DFT results

r²SCAN+rVV10 run on hydroxylated m-HfO2(-111) slab with 2.3 singly coordinated and 2.3 bridge-bonded OH groups per nm² of surface, P atom (bonded to 3 Cl) of intact adsorbed PCl3, coverage 0.76 per nm² (remark: at best metastable, as a reacted form is lower) finished: min. P-Cl bond distance = 2.07 Å, longest P–Cl bond = 2.12 Å, vertical position with respect to the top non-H surface atom prior to adsorption = 1.4 Å